* fluorinated m-HfO2(-111) at a coverage of 18.3 F atoms nm⁻², surface F atom (bonded to Hf; 0.5 Å below the adsorbate-free surface's top heavy atom) beside intact adsorbed dicobalt hexacarbonyl tert-butylacetylene, 0.76 nm⁻² coverage: r2SCAN on r2SCAN+rVV10 geometries (remark: the surface is metastable, as it has a lower form; a bond of the surface opens) Bader charge of F (ground state) -0.68 e
* aqueous-phase Si–Sb bond cleavage of Si(OH)3–SbH2 by the OH⁻ anion (cluster model of Si doped with Sb), plus 3 explicit H2O, etchant conc. 1 M, proceeding associatively: ωB97M-V/SMD//B3LYP-D4 (remark: this method missed its lab check; in ωB97M-V/SMD it lies below a neighboring minimum, so is no barrier from that side) Gibbs energy of the second transition state relative to the separated reactants (Si-Sb breaks, 25 °C) -6.1 kJ/mol
* bulk GaSb (F-43m) in which S substitutes for 6.25% of the Sb (N_S = 1.1×10²¹ cm⁻³), neutral dopants in a periodic supercell, lattice constants fixed at the undoped r2SCAN+rVV10 values, without SOC: r2SCAN meta-GGA (remark: not checked against measurements) dopant scattering potential for electrons (rms matrix element times cell volume, between states 1.03 Å⁻¹ apart and 0.17 eV from the band edge) 98 eV Å³
* Ge vacancy near the SiO2/relaxed Si0.25Ge0.75(001) interface, 9.0 Å from interface 2 on the Si0.25Ge0.75 side, at a site with 3 Ge and 1 Si nearest neighbours: HSE06 hybrid DFT (remark: one site in one model) net spin moment (charge state -1) 1 μB, shortest distance across the vacancy, Si-Ge (charge state -1) 2.89 Å, largest Hirshfeld spin of one atom, on Ge (charge state -1) 0.37 μB
* monoclinic HfO2, space group P21/c, with La on 3.12% and V on 3.12% of cation sites, fully relaxed, single Hf30LaVO64 SQS: DFT (PBEsol) (remark: not checked against measurements) mean optical permittivity 5.15
* α-Al2O3 (R-3c), interstitial Rh, charge +2, spin 1/2, about Ci symmetry, nucleus: O with 4 Al at 1.85 to 1.98 Å, 4.67 Å from the atom with the most spin, mean of 2 alike: PBEsol on HSE06 geometries isotropic ¹⁷O hyperfine coupling a -4.63 MHz, axial ¹⁷O hyperfine coupling b (A∥ = a + 2b) -0.94 MHz, quadrupole coupling eQVzz/h of ¹⁷O 2.13 MHz, net spin on the atom (in its Voronoi cell) 0.006 electrons
* a Ga vacancy near the interface of Al2SiO5 on GaN(0001), 6.1 Å into the GaN from interface 1, the Ga face, (0001), of GaN against Al2SiO5, at a site bonded to 4 N, Fermi level at the VBM of GaN, against α-Ga: r2SCAN meta-GGA (remark: one site in one model; not checked against measurements) formation energy (charge 0) 7.45 eV, formation energy (charge -1) 8.30 eV, formation energy (charge -2) 9.56 eV, formation energy (charge -3) 11.24 eV
* β-Si3N4(0001):F,NH (6.0 and 6.0 nm⁻²), Cl atom (bonded to Hf; one of 4 alike) of intact adsorbed HfCl4, 0.67 nm⁻² coverage: HSE06 ΔSCF on r2SCAN+rVV10 geometries (remark: its lab check passed, but had no case like this) core-level Cl 2p3/2 binding energy (from the vacuum level of the adsorbate-free surface, calibrated to one measured line) 204.71 eV
* ZrSi2 (Cmcm, no. 63), Be_Si defect, most favorable crystallographically distinct site: r2SCAN meta-GGA Bader charge of Be 0.79 e, magnetic moment of Be 0 μB, relaxation volume -3.9 Å³, shortest Be-Si distance 2.20 Å, shortest Be-Zr distance 2.75 Å
* the aqueous cleavage of the Si-C bond of Si(OH)F2-CH2SiH3 (a cluster model of SiC or SiCO) by OH⁻ with N(CH3)4⁺, 3 further explicit waters, etchant at 1 mol/L, its parts already together, associative path: r2SCAN-D4/SMD//B3LYP-D4 (remark: this method missed its lab check) Gibbs energy of the reactant complex relative to the separated reactants (25 °C) -35.3 kJ/mol, Gibbs energy of the first transition state relative to the separated reactants (Si-O forms and 2 H transfers, 25 °C) 17.4 kJ/mol, Gibbs energy of the intermediate relative to the separated reactants (adduct, 25 °C) -35.9 kJ/mol, Gibbs energy of the second transition state relative to the separated reactants (Si-C breaks and H transfer, 25 °C) 82.5 kJ/mol, Gibbs energy of the product complex relative to the separated reactants (25 °C) -132.8 kJ/mol
* TiN (Fm-3m, no. 225), (153) facet, unreconstructed, vicinal to Ti-terminated (111), second-lowest-energy step-edge termination (PBEsol, midway chemical potentials), least-coordinated atom Ti with 2 neighbours, stoichiometric: LDA on rescaled PBEsol geometries (remark: not checked against measurements) work function 3.55 eV [observed: TiN (Fm-3m): work function = 3.74 eV]
* aqueous-phase scission of the silicon–oxygen bond in Si(OH)2F-OSi(OH)3 (a molecular model for SiO2) by the HF2⁻ ion, 1 M etchant, no further explicit water, associative path: ωB97M-V/SMD//B3LYP-D4 (remark: this method missed its lab check; with so few waters the separated reactants lie too high, so the etchant seems too reactive) electronic energy of the reactant complex relative to the separated reactants -69.3 kJ/mol, electronic energy of the first transition state relative to the separated reactants (Si-F forms) -53.0 kJ/mol, electronic energy of the intermediate relative to the separated reactants (adduct) -78.4 kJ/mol, electronic energy of the second transition state relative to the separated reactants (Si-O breaks and H transfer) -30.0 kJ/mol, electronic energy of the product complex relative to the separated reactants -102.5 kJ/mol
* gaseous Co(C8H15N2O)2 (C8H15N2O has SMILES CC([O-])=C(C)N=NC(C)(C)C), from the P21212 structure with 6 formula units per primitive unit cell: rev-vdW-DF2 dipole moment 0.34 D, mean Co-O bond length 1.909 Å, mean Co-N bond length 1.910 Å
* porous carbon-doped oxide (SiCOH) with a methyl-to-silicon ratio of 2:3 (Si27C18O45H54 supercell), reaction Si-CH3 + CH3OH → Si-OCH3 + CH4 of one molecule with one Si-CH3 bond, 3 typical bonds, averaged: rev-vdW-DF2 on r2SCAN+rVV10 geometries (remark: barely checked against measurements; the glass is a bond-switching model; probably about 0.2 eV too low, to judge by coupled cluster on molecules) transition-state energy (relative to the free gas and the empty glass) 1.62 eV, activation barrier (from the molecule's lowest state beside the bond) 2.10 eV
* Au (Fm-3m, no. 225), unsupported 0.71-nm-thick nanosheet with (111) faces, made, 3 atomic layers thick, top surface covered by an ordered oxygen overlayer at 6.8 atoms nm⁻², T = 300 K, current ∥ [10-1]: PBEsol + non-self-consistent spin-orbit coupling on rescaled r2SCAN geometries (remark: not checked against measurements; partly reconstructed from the ideal cut) ballistic conductance per width (Fermi level shifted by -0.2 eV) 4.17 G₀/nm, ballistic conductance per width (Fermi level shifted by -0.1 eV) 4.37 G₀/nm, ballistic conductance per width (Fermi level shifted by +0.1 eV) 4.68 G₀/nm, ballistic conductance per width (Fermi level shifted by +0.2 eV) 4.64 G₀/nm
* bare MgO(100), N atom (bonded to H, C and Si, and to Mg of the surface; one of 2 alike) of intact adsorbed SiH2(NHtBu)2, coverage 0.71 per nm²: r2SCAN ΔSCF on r2SCAN+rVV10 geometries (remark: not checked against measurements) core-level N 1s binding-energy shift (relative to N bonded to H, C and Si in gaseous SiH2(NHtBu)2) -0.92 eV, initial-state part of the N 1s shift (relative to N bonded to H, C and Si in gaseous SiH2(NHtBu)2) 0.19 eV, final-state (screening) part of the N 1s shift (relative to N bonded to H, C and Si in gaseous SiH2(NHtBu)2) -1.11 eV
* amorphous Al2O3 on bixbyite In2O3(001), O atom (bonded to 1 H at 0.99 Å and 2 In at 2.26 to 2.30 Å; bonded to the added H; 4.5 Å into the bixbyite In2O3 from the interface) at Mg on In's site with added H (charge 0; 3.8 Å into the bixbyite In2O3 from the interface) in a stack: HSE06 ΔSCF (remark: atoms' shifts narrowly missed their lab check; one small model of the interface) core-level O 1s binding-energy shift (relative to the same atom without the defect) 1.54 eV
* Si, Cr_i–Zn_Si pair, charge 0, spin 2, about Cs symmetry, nucleus: Si with 4 Si at 2.33 to 2.42 Å and 1 Cr at 2.54 Å, 2.54 Å from the atom with the most spin, mean of 2 alike: PBEsol on HSE06 geometries (remark: the isotropic part lacks core polarization) isotropic ²⁹Si hyperfine coupling a 5.11 MHz, axial ²⁹Si hyperfine coupling b (A∥ = a + 2b) 1.25 MHz
* β-Ga2O3 (C2/m, no. 12), F_O–Be_Ga pair, charge 0, on the Ga site with 4 O at 1.84 to 1.87 Å and the O site with 3 Ga at 1.84 to 1.94 Å, atom: Be with 3 O at 1.57 to 1.61 Å, part of the defect: HSE06 ΔSCF on r2SCAN geometries (remark: such values missed their lab check, which had only other elements) core-level Be 1s binding-energy shift (relative to Be on Ga's site at charge -1) 0.72 eV
* amorphous In-Zn-O with In:Zn = 2:1, In atom (bonded to 6 O; 2.03 Å from the defect) at an O vacancy (charge +2; the missing O was bonded to 3 In and 1 Zn; nearest metals In at 2.0 Å, Zn at 2.4 Å, In at 2.5 Å, In at 2.6 Å and Zn at 3.2 Å): HSE06 on r2SCAN geometries (remark: such values missed their lab check, which had only other elements; a learned potential made the glass) quadrupole coupling C_Q of ¹¹⁵In -114 MHz
* an O vacancy near the interface of Hf0.5Zr0.5O2/SiO2 on Si(001), 0.1 Å into the amorphous Hf0.5Zr0.5O2 from interface 2, the first interface of SiO2 with Hf0.5Zr0.5O2: TASK (remark: one site in one model; shallow levels aren't counted; the defect moves or rebonds away from this site; includes a wider rearrangement of the stack; a lower structure may be missing) stable charge across the gap of Si 2 e
* As vacancy near the interface of pseudomorphic In0.5Al0.5As on In0.5Ga0.5As(001), 0.7 Å into the In0.5Ga0.5As from interface 1, at a site bonded to 1 Al + 1 Ga + 2 In: HSE06 hybrid DFT (remark: one site in one model; one charge is only metastable; the defect moves or rebonds away from this site; not converged with the cell's size; this method missed its lab check) vertical level above valence band of In0.5Ga0.5As (charge -2 to -3) 1.34 eV, relaxation energy after the vertical transition (charge -2 to -3) 0.27 eV, vertical level above valence band of In0.5Ga0.5As (charge -3 to -2) 0.83 eV, relaxation energy after the vertical transition (charge -3 to -2) 0.25 eV, mass-weighted displacement ΔQ between the charge states (-2/-3) 5.9 amu^½ Å
* threefold-coordinated Ge with two Si and one Ge neighbours and an unpaired dangling bond, near SiO2 on relaxed Si0.75Ge0.25(001), 1.4 Å into the Si0.75Ge0.25 from interface 1, total charge 0, reaction: Ge• + H2O → Ge-OH + H: HSE06 + transition-state theory with a kT/h prefactor (remark: one path at one site in one model; the bonds that change differ from those named; the released atom ends up bonded, not free; more than one step, with one saddle converged; not checked against measurements) log10 of the zero-point-corrected forward rate per second (at 125 °C) -6.4, log10 of the zero-point-corrected forward rate per second (at 400 °C) 1.7
* GaN, Mg_Ga–Li_Ga pair, charge -1, spin 1, about Cs symmetry, nucleus: Ga with 4 N at 1.92 to 1.96 Å, 1.92 Å from the atom with the most spin, mean of 2 alike: PBEsol on HSE06 geometries (remark: the isotropic part lacks core polarization) isotropic ⁶⁹Ga hyperfine coupling a -43.5 MHz, axial ⁶⁹Ga hyperfine coupling b (A∥ = a + 2b) -1.01 MHz